DFT results

We ran PBEsol on the (11-20) facet of hexagonal SrPdSb (space group P63/mmc) (4.5 Å slab) and found that its mean density of states in a window of roughly ±0.4 eV centred on EF is 0.757 states/eV per atom.

We ran HSE06 on Y_La^0 in orthorhombic La2YPt4Ga3 (space group C222) (30-atom host supercell) and found that its mean density of states in a window of roughly ±0.4 eV centred on EF is 0.482 states/eV per atom.

We ran optB88-vdW on a neutral La-on-Y antisite in Mg5LaY2 (space group I4/mmm) (40-atom cell) and found that its mean density of states in a window of roughly ±0.4 eV centred on EF is 0.743 states/eV per atom.

When Cd_Zn (next to 3 In and 6 La) in trigonal LaZnIn (space group P31m) (1/9 substitution) is calculated with vdW-DF3-opt1, the mean density of states in a window of roughly ±0.4 eV centred on EF is 0.700 states/eV per atom.

We ran PBEsol on cubic NbCo5 (space group F-43m) and found that its mean density of states in a window of roughly ±0.4 eV centred on EF is 1.407 states/eV per atom, its electron spin polarization in an energy window around EF is -59.08 % and its largest single-site spin moment (m_max) is 1.567 μB.

When rhombohedral RhPt3Sb8 (space group R-3) is calculated with r2SCAN+rVV10, the mean density of states in a window of roughly ±0.4 eV centred on EF is 0.360 states/eV per atom.

When Bi_Nb (site 2 of 2) in hexagonal NbSe2 (space group P63/mmc) (1/12 substitution) is calculated with rev-vdW-DF2, the mean density of states in a window of roughly ±0.4 eV centred on EF is 0.580 states/eV per atom.

When triclinic Sc5CNCl7 (space group P1) (dopants on nearby sites) is calculated with MS-B86bl, the mean density of states in a window of roughly ±0.4 eV centred on EF is 0.201 states/eV per atom.

When Sn_As in hexagonal LaAuAs (space group P63/mmc) (1/8 substitution) is calculated with HSE06, the mean density of states in a window of roughly ±0.4 eV centred on EF is 0.531 states/eV per atom.

We ran PBEsol on W_Cr^0 in trirutile Cr2WO6 (36-atom host supercell) (remark: not the ground state; doubtful: the moment doesn't fit the electron count, so bands are partly filled on this k-mesh) and found that its mean density of states in a window of roughly ±0.4 eV centred on EF is 0.249 states/eV per atom, its electron spin polarization in an energy window around EF is -3.21 %, its total magnetic moment per cell is 20.42 μB and its largest single-site spin moment (m_max) is 2.460 μB.

When B_Ru^0 in hexagonal Mg3Ru3Ga2B (space group P-62m) (27-atom host supercell) is calculated with PBEsol, the mean density of states in a window of roughly ±0.4 eV centred on EF is 0.367 states/eV per atom.

When Pt_Ir in rhombohedral Ca2IrRh3 (space group R-3m) (1/4 substitution) is calculated with LDA, the mean density of states in a window of roughly ±0.4 eV centred on EF is 1.090 states/eV per atom.

When rhombohedral AuSb (space group R-3m) is calculated with r2SCAN, the mean density of states in a window of roughly ±0.4 eV centred on EF is 0.441 states/eV per atom.

We ran BEEF-vdW on θ-TaN (space group P-6m2) and found that its mean density of states in a window of roughly ±0.4 eV centred on EF is 0.054 states/eV per atom.

We ran WC on Sb_Ti^0 in tetragonal Sc2Ti2BiSb (space group I4mm) (30-atom host supercell) and found that its mean density of states in a window of roughly ±0.4 eV centred on EF is 1.015 states/eV per atom.

We ran r2SCAN on trigonal FeCoAl (space group P3m1) and found that its mean density of states in a window of roughly ±0.4 eV centred on EF is 0.675 states/eV per atom, its electron spin polarization in an energy window around EF is -41.40 % and its largest single-site spin moment (m_max) is 2.828 μB.